| Compound | Method | Remark | Result |
|---|---|---|---|
| single Ti adatom on uncoated TiC(100) | r2SCAN+rVV10 | - | shortest distance to an C atom at the transition state of the lowest-barrier hop 1.87 Å; elevation above the unadsorbed surface's outermost atom at the activated state of the easiest hop 1.88 Å; net atomic charge from Bader analysis at the saddle of the easiest hop 0.86 e; magnitude of the adatom's Hirshfeld magnetic moment (spin only) at the easiest hop's transition state 1.63 μ_B |
| a single Rh adatom on bare TaC(100) | r2SCAN+rVV10 | - | nearest C neighbor distance at the minimum-energy binding site 1.88 Å; Δz from the clean surface's topmost atom, at the most stable binding site 1.70 Å; net atomic charge from Bader analysis at the most stable site -0.44 e; adatom spin moment magnitude (Hirshfeld) at the preferred adsorption site 0.00 μ_B |
| a single Fe adatom on graphene | r2SCAN+rVV10 | functionals disagree on its spin | shortest distance to an C atom at the transition state of the lowest-barrier hop 2.15 Å; elevation above the unadsorbed surface's outermost atom at the activated state of the easiest hop 2.11 Å; net atomic charge from Bader analysis at the saddle of the easiest hop 0.34 e; magnitude of the adatom's Hirshfeld magnetic moment (spin only) at the easiest hop's transition state 4.07 μ_B |
| lone ruthenium atom on rhodium (111) carrying 25% of a monolayer of carbon | DFT (PBEsol) | the added element's arrangement is assumed | shortest distance to an C atom at the transition state of the lowest-barrier hop 1.88 Å; elevation above the unadsorbed surface's outermost atom at the activated state of the easiest hop 0.91 Å; net atomic charge from Bader analysis at the saddle of the easiest hop 0.45 e; magnitude of the adatom's Hirshfeld magnetic moment (spin only) at the easiest hop's transition state 0.59 μ_B |